When iron-57 Mössbauer spectra of FeNi3Pd6 (P21/m, no. 11) is calculated with DFT-r2SCAN, the isomer shift (IS) at the Fe site relative to α-Fe is 0.17 mm/s, the Fe quadrupole splitting is -0.11 mm/s, the main component Vzz of the EFG tensor at Fe is -0.61 ×10²¹ V/m², the (Vxx − Vyy)/Vzz at the Fe site is 0.59 and the local spin moment inside the Fe sphere is 3.46 Bohr magnetons.
When EuMgSi (Pnma, no. 62) is calculated with DFT-r2SCAN, the compression modulus is 50 GPa.
We ran DFT-r2SCAN on Ti2Nb6Sn (C2/m) and found that its C44 is 45.5 GPa, its C55 is 40.9 GPa, its C66 is 50.4 GPa, its C15 is 6.3 GPa, its C25 is -10.9 GPa and its C35 is 4.1 GPa.
When Fe3Pd12Ag (P4/mmm) is calculated with DFT-r2SCAN, the volume per atom is 14.7 A^3/atom.
We ran DFT-r2SCAN on the 155Gd Mössbauer spectrum of Gd5Au2Sb (I4/mcm) and found that its average isomer shift relative to the SmPd3 source is 0.29 mm/s.
When C9H10O4 (P-1, no. 2) is calculated with r²SCAN+rVV10, the G-modulus is 7.3 GPa, the modulus of elasticity is 19.0 GPa, the Poisson's ratio is 0.30, the crystal density is 1.55 g/cm^3, the modulus of hydrostatic compression is 14.4 GPa and the universal elastic anisotropy index is 4.3.
When LaTeS (P4/nmm) is calculated with r²SCAN+rVV10, the formation energy is -1.90 eV/atom.
We ran r²SCAN+rVV10 on Sr8GeBi5 (I-4, no. 82) and found that its largest local spin moment inside an integration sphere is 0.82 Bohr magnetons.
We ran r²SCAN+rVV10 on MnTaS4 (P2/m, no. 10) and found that its volume per atom is 19.7 A^3/atom.
When Ta2GaN (P63/mmc, no. 194) is calculated with DFT-r2SCAN, the tantalum 5d occupation number per atom is 3.7, the barycentre of the filled part of the Ta 5d band referenced to the Fermi energy is -3.53 eV, the gallium 4s occupation number per atom is 1.1, the barycentre of the filled part of the Ga 4s band referenced to the Fermi energy is -7.30 eV, the gallium 4p occupation number per atom is 2.2 and the barycentre of the filled part of the Ga 4p band referenced to the Fermi energy is -4.20 eV.
We ran DFT-r2SCAN on CaIrB (P-6m2, no. 187) and found that its reflectivity for light of wavelength 450 nm is 53 %, its reflectivity for light of wavelength 550 nm is 40 %, its reflectivity for light of wavelength 633 nm is 30 % and its reflectivity for light of wavelength 650 nm is 28 %.
When Ra3(AsO4)2 (R-3m, no. 166) is calculated with DFT-r2SCAN, the shortest As–O distance is 1.69 Å and the shortest Ra–O distance is 2.69 Å.
We ran DFT-r2SCAN on LaIr2Si (Cmcm, no. 63) and found that its volume per atom is 19.0 A^3/atom.
When trimagnesium diantimonide (Mg3Sb2) (C2/m, no. 12) is calculated with r²SCAN+rVV10, the ⟨q_Bader⟩(Mg) is 1.57 e and the ⟨q_Bader⟩(Sb) is -2.35 e.
When MnCoGe (P-62m, no. 189) is calculated with DFT-r2SCAN, the worst-axis resistivity scaling figure of merit ρ0 × λ is 20.8 ×10⁻¹⁶ Ω m² and the charge-current spin polarization Pj is 84 %.
We ran DFT-r2SCAN on K4InPu3O12 (I4/mmm, no. 139) and found that its E above hull is 43 meV atom⁻¹, its atomization energy per atom is 4.96 eV/atom, its crystal density is 6.60 g/cm^3 and its formation energy E_f calculated with spin–orbit coupling (SOC) is -2.545 eV/atom.